Calculated properties

Compound & Space group & System & Functional & Remark & Result \\
\hline
dissociative ionization of gaseous MgH(NiPr$_2$) to MgH⁺ + NiPr$_2$ + 2e⁻ by electron impact & - & - & PBE0-D3(BJ)//ωB97X-D3(BJ) & not checked against measurements & thermochemical threshold energy at 0 K 9.97 eV \\
single Ag adatom at a close-packed step on vicinal Rh(100) & - & - & transition-state theory on PBEsol & the same calculation in r2SCAN+rVV10 missed its lab check on barriers & rate per path of descending the step by a hop (25 °C) 0.37 s⁻¹; rate per path of descending the step by a hop (100 °C) 140 s⁻¹; rate per path of descending the step by a hop (250 °C) 120000 s⁻¹; rate per path of descending the step by a hop (400 °C) 5.2e+06 s⁻¹ \\
cassiterite (SnO$_2$) & - & molybdenum atom occupying a tin lattice site, charge +1, spin 1/2, about D2h symmetry & PBEsol on HSE06 geometries & - & net spin on all the Mo atoms 0.69 electrons; net spin on all the O atoms 0.19 electrons; net spin on all the Sn atoms 0.12 electrons \\
GaN & - & manganese–tin complex ($\mathrm{Mn_{Ga}}$–$\mathrm{Sn_{Ga}}$), ground-state structure at each charge state q & HSE06 & the pair may not be bound; not checked against measurements & transition level above valence band (+2/+1) 0.46 eV; pressure coefficient of the transition level's height above the valence band (+2/+1) 5 meV/GPa; pressure coefficient of the transition level's depth below the conduction band (+2/+1) 33 meV/GPa \\
zinc blende Ge$_{0.5}$Si$_{0.5}$ & - & sulfur atom occupying a germanium lattice site, ordered structure, neutral charge state & PBEsol (partly with r2SCAN force constants) + T-matrix & not checked against measurements; rough, as its electronic state depends on the k-points; the real, disordered material conducts heat much less well; the force constants are rough & lowest resonant phonon-scattering frequency (sharp or broad, from the scattering phase shifts) 1.8 THz \\
first transition state in the aqueous cleavage of the Si-O bond of Si(OH)2-O in the ring Si(OH)2O(SiH2O)4 (a cluster model of SiO2) by OH⁻ with N(CH3)4⁺ & - & 3 further explicit waters, etchant at 1 mol/L, its parts already together, associative path; at this point: Si-O forms and H transfer & B3LYP-D4/C-PCM & - & Si-O distance (bond to the leaving group) 1.673 Å; magnitude of the imaginary frequency 167 cm-1; Si-O distance (forming bond) 2.452 Å; angle between the forming bond and the bond to the leaving group 175 degrees \\
As–As bonded As dangling bond with two further Ga back-bonds, close to the Al$_2$O$_3$-on-As-terminated GaAs(001) interface & - & 1.6 Å into the GaAs from interface 2, the lower As-terminated (001) face of GaAs against Al2O3, total charge 0, reaction: As-H → H in one of that atom's back bonds & r2SCAN + harmonic transition-state theory & one path at one site in one model; the bonds that change differ from those named; only H's modes are counted; no tunnelling; not checked against measurements & kinetic isotope effect on the reverse rate, hydrogen over deuterium (at 125 °C) 2.3; kinetic isotope effect on the reverse rate, hydrogen over deuterium (at 400 °C) 1.8 \\
tetragonal (P42/nmc) Hf0.75Zr0.25O2 with Y on 12.5% of the cation sites and compensating vacancies on 3.12% of the O sites & - & stress-free, one quasi-random Hf21Zr7Y4O62 cell & r2SCAN+rVV10 & this method missed its lab check & energy relative to the polar Pca21 phase -5.6 meV per formula unit \\
the aqueous cleavage of the W-N bond of WO2(OH)-NHWO2OH (a cluster model of the oxidised surface of a nitride of W) by HCl & - & 3 further explicit waters, etchant at 1 mol/L, its parts already together, a path on which the metal first binds the new group & LC-ωPBE-D3(BJ)/SMD//B3LYP-D4 & this method missed its lab check; includes the metal's uptake of water; the metal may hold too few waters; forms with a further bridge, which can be much lower, were left out & Gibbs energy of the reactant complex relative to the separated reactants (25 °C) -54.0 kJ/mol; Gibbs energy of the first transition state relative to the separated reactants (W-Cl forms, 25 °C) -33.8 kJ/mol; Gibbs energy of the intermediate relative to the separated reactants (with the bond whole and a new group other than water on the metal, 25 °C) -67.2 kJ/mol; Gibbs energy of the second transition state relative to the separated reactants (W-N breaks, 25 °C) -35.4 kJ/mol; Gibbs energy of the product complex relative to the separated reactants (25 °C) -110.5 kJ/mol \\
B at the Ir(111)/TaN(0001) coincidence interface with N-terminated WC-type TaN & - & 1 solute per 1.02 nm², 16:13 surface unit cell match, twist angle 13.9°, TaN strain 2.7% and 2.7% & PBEsol & the same calculation in r2SCAN missed its lab check; an idealized interface, with no sites tried inside the TaN; the fracture surfaces are metastable & Rice-Wang change in the work of separation per solute atom (negative if embrittling) (solute on the Ir fracture surface) -0.21 eV \\
interstitial H near the interface of pseudomorphic Si on Si0.75Ge0.25(001) & - & depth 2.7 Å in Si$_{0.75}$Ge$_{0.25}$ (interface 1), 2-fold Si coordination for q = +1, 1-fold for q = -1 & HSE06 & one site in one model; this method missed its lab check & isotropic Si-29 hyperfine coupling of the atom with the most spin (charge state 0) -119.5 MHz \\
zircon-type ZrSiO$_4$ & - & phosphorus atom occupying a silicon lattice site, charge 0, spin 1/2, about Cs symmetry, nucleus: O with 1 Si at 1.61 Å and 2 Zr at 2.19 to 2.21 Å, 2.21 Å from the atom with the most spin, mean of 2 alike & PBEsol on HSE06 geometries & this charge is never the stable one; not a gapped ground state in this method; the sign means little, as η is near 1 & quadrupole coupling eQVzz/h of ¹⁷O -2.42 MHz \\
α-Al$_2$O$_3$ & R-3c & lithium atom occupying an aluminum lattice site, total spin moment of 2 μB in the +2 charge state and 1 μB in the +1 charge state & HSE06 & such values missed their lab check & effective phonon energy (charge +2, along the +2/+1 configuration coordinate) 58 meV; relaxation energy (charge +1, from the geometry of charge +2) 1.41 eV; Huang Rhys factor (charge +1, from the geometry of charge +2) 19; effective phonon energy (charge +1, along the +2/+1 configuration coordinate) 67 meV \\
aqueous-phase [Pd(C$_2$H$_3$O$_2$)$_2$(H$_2$O)$_2$] & - & square planar, singlet, ligand bound by 2 carboxyl O; ligand, in any protonation state: acetate & B3LYP-D4/C-PCM with 12 explicit outer waters & - & mean bond length from Pd to the ligand's carboxyl O 2.030 Å; mean bond length from Pd to water 2.038 Å; number of hydrogen bonds donated to the outer waters 2; number of hydrogen bonds accepted from the outer waters 5 \\
diamond cubic Si & Fd-3m & Au on Si's site next to interstitial vanadium (V, which isn't a vacancy), charge -1, spin 3/2, about C3v symmetry, nucleus: Si with 4 Si at 2.34 to 2.36 Å, 5.97 Å from the atom with the most spin, mean of 3 alike & PBEsol on HSE06 geometries & sensitive to the k-mesh; the isotropic part lacks core polarization & isotropic ²⁹Si hyperfine coupling a -6.52 MHz; axial ²⁹Si hyperfine coupling b (A∥ = a + 2b) -0.54 MHz \\
hydroxylated (0001) surface of wurtzite ZnO with 5.6 bridging OH groups per nm² & - & N atom (in C4H13N2OSn; bonded to 2 C and Sn) of the adsorbed product of the step O-Sn(NMe2)3* + H2O → O-Sn(NMe2)2(OH)* + HNMe2 (earlier: Sn(NMe2)4 binds at O-H and loses NMe2 as HNMe2), 0.92 nm⁻² coverage & r2SCAN on r2SCAN+rVV10 geometries & the slab has an unscreened polarization field; the product may have lower forms & Bader charge of N (ground state) -1.26 e; Bader charge of N (with the core hole, counting its charge) -1.18 e; adsorbate's gain of Bader electrons with the core hole (which overstates the charge transfer) 0.26 \\
interstitial P in amorphous Ta$_{75}$Si$_{25}$ & - & optimized from starting points in the largest free-volume pockets, avg. over sites & PBEsol on r2SCAN geometries & not checked against measurements; a learned potential made the glass & solution energy (against bulk P) -1.29 eV \\
amorphous Ga-Zn oxide (Ga:Zn = 1:2) & - & O atom (bonded to 1 Ga and 2 Zn; 3.34 Å from the defect) at an O vacancy (charge 0; the missing O was bonded to 1 Ga and 2 Zn; nearest metals Zn at 1.3 Å, Ga at 1.6 Å, Zn at 1.7 Å, Zn at 3.4 Å and Ga at 3.5 Å) & LAK on r2SCAN geometries & such values missed their lab check; a learned potential made the glass & quadrupole coupling C_Q of ¹⁷O 4.89 MHz \\
the transition state of the gas-phase ligand exchange SiH(CH2CH3)(CH3)2 + Zn(C2H5)2 → SiH(CH2CH3)2(CH3) + Zn(C2H5)(CH3) & - & singlet path & ωB97X-D3(BJ) & - & Zn-C distance (forming bond) 2.23 Å; Zn-C Mayer bond order (forming bond) 0.43 \\
additional S atom in a-WSi$_2$ & - & averaged over cells & r2SCAN on a learned potential's geometries & a learned potential made the glass & mean hop length along the easiest endless path 1.2 Å \\
(101) face of alpha-cristobalite SiO$_2$ carrying 4.9 hydroxyls per square nanometre as single silanols & - & C atom (in a molecule with no bond to the surface; bonded to N and 3 C; one of 2 alike) of intact adsorbed W(NtBu)2(NMe2)2, 0.61 nm⁻² coverage & r2SCAN on r2SCAN+rVV10 geometries & - & Bader charge of C (ground state) 0.44 e; Bader charge of C (with the core hole, counting its charge) -0.68 e; adsorbate's gain of Bader electrons with the core hole (which overstates the charge transfer) 0.05; range of the initial-state C 1s shifts over the like atoms (highest less lowest) 0.26 eV \\
a-In–Ga–Zn–O with cation ratio In:Ga:Zn = 1:2:1 & - & O atom (bonded to 1 In and 2 Ga; 2.88 Å from the defect) at interstitial H (charge -1; as H on metal; nearest metals Ga at 1.6 Å, Zn at 2.2 Å, Zn at 2.6 Å, Ga at 3.1 Å and Ga at 3.2 Å) & r2SCAN & not checked against measurements; a learned potential made the glass; usually not the lowest form at this charge; includes a lasting rearrangement of the glass; without the cell's charged background, about 0.2 eV higher per unit of positive charge; with the core hole its sign may differ & initial-state O 1s binding-energy shift (relative to its element's mean in the defect-free film) 0.15 eV; initial-state O 1s binding-energy shift (relative to the same atom without the defect) 0.17 eV \\
m-ZrO$_2$ & - & interstitial tantalum atom & r2SCAN & the spin is unsure; a lower state may be missing & unpaired electrons (charge -1) 0.0; local moment on the Ta atom (charge 0, in its PAW sphere) 0.27 μB \\
bixbyite In2O3 & Ia-3 & Se on O's site, net spin 0 μB at charge +6 and 1 μB at charge +5 & DD-r2SCAN & it has rearranged away from the named sites; one charge is never the lowest (negative U); an unsure charge correction & transition level above valence band (+6/+5) 1.42 eV; transition level below conduction band (+6/+5) 2.10 eV \\
hydroxylated monoclinic HfO$_2$(-111) slab carrying 2.3 bridging and 2.3 terminal OH groups per square nanometer & - & loss peak (mostly the O-H stretch of hydrogen-bonded OH bonded to two Hf) in the infrared difference spectrum (after less before, reacting groups only, field normal to the surface, 20 cm-1 line width) of the step O-H* + Si2Cl6 → O-Si(SiCl3)Cl2* + HCl (SiCl3 = trichlorosilyl), cell area 1.3 nm² & r2SCAN+rVV10 & not checked against measurements; the product may have lower forms & infrared intensity lost (per cell, as that of one line of the same height) 75 km/mol \\
amorphous In-Ga-Zn oxide (In:Ga:Zn = 1:3:2) & - & O atom (bonded to 1 In, 1 Ga and 2 Zn; 2.64 Å from the defect) at an O vacancy (charge +2; the missing O was bonded to 1 In, 2 Ga and 1 Zn; nearest metals In at 2.0 Å, Ga at 2.3 Å, Zn at 2.4 Å, Ga at 2.4 Å and In at 2.7 Å) & LAK on r2SCAN geometries & such values missed their lab check; a learned potential made the glass; includes a lasting rearrangement of the glass & quadrupole coupling C_Q of ¹⁷O 2.63 MHz \\
a-In–Ga–Zn–O with cation ratio In:Ga:Zn = 3:1:1 & - & O atom (neighbours Ga at 1.94 Å (which has 4 O), Zn at 2.06 Å (4 O), In at 2.20 Å (5 O), In at 2.40 Å (5 O); 2.63 Å from the defect) at an O vacancy (charge +2; the missing O was bonded to 3 In; nearest metals In at 2.2 Å, In at 2.5 Å, In at 3.1 Å, Ga at 3.5 Å and In at 3.5 Å) & r2SCAN with a full core hole & such values missed their lab check; a learned potential made the glass & shift of the onset of the O K-edge absorption (relative to the same atom without the defect) -0.32 eV; shift of the centroid of the O K-edge absorption (relative to the same atom without the defect) -0.12 eV \\
SiH2I adsorbed on Ru/Si-terminated CsCl-type RuSi(110) precovered with 2.1 tmm per nm² & - & 0.97 nm² cell, tmm: trimethylenemethane & rev-vdW-DF2 & - & net Bader charge on the adsorbate 0.02 e; work function change on adsorption 0.01 eV; highest harmonic wavenumber of the adsorbate 2072 cm-1 \\
beta-Si3N4 & P63/m & C on Si's site next to Ti on Si's site, charge -3, spin 1/2, about C1 symmetry, nucleus: Si with 4 N at 1.65 to 1.75 Å, 3.08 Å from the atom with the most spin & DD-PBE0 on HSE06 geometries & - & net spin on the atom (in its Voronoi cell) 0.004 electrons \\
non-crystalline In-Ga oxide of metal composition In:Ga = 2:1 & - & O atom (bonded to 4 In; 3.57 Å from the defect) at interstitial H (charge +1; as a hydroxyl; nearest metals In at 2.5 Å, Ga at 2.6 Å, In at 2.6 Å, Ga at 2.8 Å and In at 2.8 Å) & LAK on r2SCAN geometries & such values missed their lab check; a learned potential made the glass & quadrupole coupling C_Q of ¹⁷O -2.86 MHz \\
amorphous In-Ga oxide (In:Ga = 1:2) & - & Ga atom (neighbours O at 1.84, 1.86, 1.88 and 1.91 Å; nearest metal In at 2.94 Å; 2.38 Å from the defect) at interstitial H (charge +1; as a hydroxyl; nearest metals Ga at 2.4 Å, Ga at 2.5 Å, In at 2.5 Å, Ga at 2.6 Å and In at 2.8 Å) & HSE06 ΔSCF on r2SCAN geometries & not checked against measurements; a learned potential made the glass; without the cell's charged background, about 0.2 eV higher per unit of positive charge & core-level Ga 2p binding-energy shift (relative to its element's mean in the defect-free film) 0.61 eV \\
amorphous Ga-Zn oxide (Ga:Zn = 1:1) & - & Zn atom (bonded to 4 O; 3.61 Å from the defect) at interstitial H (charge +1; as a hydroxyl; nearest metals Zn at 2.4 Å, Zn at 2.5 Å, Zn at 2.5 Å, Ga at 3.0 Å and Zn at 3.0 Å) & HSE06 on r2SCAN geometries & such values missed their lab check; a learned potential made the glass & quadrupole coupling C_Q of ⁶⁷Zn 23.4 MHz \\